First-principles data

(101̄7)-oriented Ba₂In₂Te₃ surface (space group R3̄m, rhombohedral) by r2SCAN+rVV10 -> ionization potential 3.6 eV
Sr₃BeO₄ (space group Pnma, orthorhombic) by r2SCAN+rVV10 -> formation energy -3.0 eV per atom
ScInTe₂ (space group I4/mcm, tetragonal) by r2SCAN+rVV10 -> net magnetic moment 0.0 μB per atom
Ti₉GeS₁₆ (space group C2/m, monoclinic) by r2SCAN -> elongation of the equilibrium shape 1.17, flatness of the equilibrium shape 5.01, share of the equilibrium shape on its main form of face 71 %, mean surface energy of the equilibrium shape 0.16 J/m², formation energy of a 5 nm particle -1.433 eV per atom, sphericity of the equilibrium shape 0.57
TiIrGe (space group F4̄3m, cubic) by r2SCAN -> net magnetic moment 0.3 μB per atom
TiCoRu₂Al₂ (space group P3m1, trigonal) by r2SCAN -> spin polarisation of the current, negative for the minority spin 0.00 %, lowest plasma frequency of any direction 3.10 eV, highest plasma frequency of any direction 3.74 eV, resistivity times mean free path 17.0 10⁻¹⁶ Ω m², resistivity times mean free path, along the best axis 15.4 10⁻¹⁶ Ω m², resistivity times mean free path, along the worst axis 21.4 10⁻¹⁶ Ω m²
Fe14Sn9Sb (space group Amm2) by r2SCAN -> calculated band gap 0.0 eV
B1 magnesium selenide by r2SCAN+rVV10 -> volume 20 Å³ per atom
Sr₂CuSIF₂ (space group P4/nmm, tetragonal) by HSE06 -> calculated least direct gap 3.02 eV, calculated band gap with spin-orbit coupling 3.00 eV
Ni₆PtGa (space group Fm3̄m, cubic) by r2SCAN -> largest atomic moment 0.60 μB, magnetisation 0.44 T, size of the spin polarisation at Fermi level 36 %, lead of parallel spins over the best other order 44 meV per magnetic atom
(100)-oriented Sr₄SnTeSe surface (space group I2₁2₁2₁, orthorhombic) by r2SCAN+rVV10 -> surface energy 0.6 J/m²
Pt₁₄Te₂₅ (space group P3, trigonal) by r2SCAN+rVV10 -> volume 24 Å³ per atom
Sr₄PaN₄ (space group C2/m, monoclinic) by r2SCAN+rVV10 -> formation energy -1.2 eV per atom
Ba₁₆GdSc₁₄AlO₄₀ (space group Pm, monoclinic) by HSE06 -> calculated band gap 4.0 eV
PdThSe2 (space group P21/c), (100) surface by r2SCAN -> surface energy 0.6 J/m²
Li₂H₃IO₆ (space group Cm, monoclinic) by r2SCAN+D4 -> shear modulus 26 GPa, Young's modulus 68 GPa